{"formula": "clean GaN(0001) 2x2, Ga adatom model", "case": "neutral Sc atom on Ga's site, A = 1.05 nm² per surface cell", "xc": "r2SCAN+rVV10", "mean length of the Sc atom's bonds to the host (in an adatom's place) [Å]": 2.67, "mean length of the Sc atom's bonds to the host (in the top atomic layer (a site that bears an adatom)) [Å]": 2.22, "mean length of the Sc atom's bonds to the host (in the top atomic layer (a threefold site)) [Å]": 2.07, "average bond length between Sc in the third atomic layer and its host neighbors [Å]": 2.04, "mean length of the Sc atom's bonds to the host (in the fifth atomic layer) [Å]": 2.07}